DFT results

r2SCAN+U+rVV10 gives MnCrBr4 (space group Fdd2) a density of 4.46 g/cm³.

r2SCAN+rVV10 predicts that La₃OsI₃ (space group I4₁32) has a density of 6.68 g/cm³, an energy above competing phases of 22 meV/atom, a cohesive energy of 4.87 eV/atom and a states at Fermi level of 0.77 per eV per atom.

r2SCAN gives SrCo<sub>2</sub>O<sub>6</sub> (space group P-31m) a density of 4.57 g/cm³, a cohesive energy of 4.57 eV/atom and a states at Fermi level of 0.49 per eV per atom.

PBE predicts that NaClO<sub>4</sub> (space group P3<sub>1</sub>21) has a density of 2.30 g/cm³, an energy above competing phases of 71 meV/atom and a cohesive energy of 3.05 eV/atom. When NaClO4 (Cmcm) is measured, the cohesive energy is 2.818 eV per atom. When NaClO4 (orthorhombic, Cmcm) is measured, the density is 2.5 g/cm³ (single crystal).

r2SCAN+U predicts that Li<sub>2</sub>MnI<sub>4</sub> (space group I-42m) has a density of 3.70 g/cm³ and an energy above competing phases of 17 meV/atom.

r2SCAN+rVV10 predicts that RbTaReO<sub>6</sub> (space group Cm) has a density of 6.66 g/cm³, an energy above competing phases of 57 meV/atom and a cohesive energy of 6.21 eV/atom.

PBEsol predicts that NaZnPO<sub>4</sub> (space group P2<sub>1</sub>/c) has a density of 3.16 g/cm³.

r2SCAN+rVV10 gives Na<sub>4</sub>TiS<sub>4</sub> (space group P4<sub>2</sub>/nmc) (no spin) a density of 2.20 g/cm³ and a cohesive energy of 3.86 eV/atom.

r2SCAN+rVV10 gives TlAlSBr<sub>2</sub> (space group P2<sub>1</sub>) a density of 4.78 g/cm³, an energy above competing phases of 28 meV/atom and a cohesive energy of 3.56 eV/atom.

r2SCAN predicts that ordered Ni<sub>2</sub>Al<sub>2</sub>Ge<sub>0.5</sub>Si<sub>0.5</sub> (space group P3m1) has a density of 5.59 g/cm³, an energy above competing phases of 14 meV/atom, a cohesive energy of 4.71 eV/atom and a states at Fermi level of 0.19 per eV per atom.

r2SCAN predicts that Au<sub>2</sub>TlP<sub>2</sub> (space group Cmcm) has a density of 10.31 g/cm³, an energy above competing phases of -75 meV/atom, a cohesive energy of 3.34 eV/atom and a states at Fermi level of 0.29 per eV per atom.

r2SCAN+U predicts that ZnCoCr<sub>4</sub>O<sub>8</sub> (space group F-43m) has a density of 5.27 g/cm³ and an energy above competing phases of 0 meV/atom.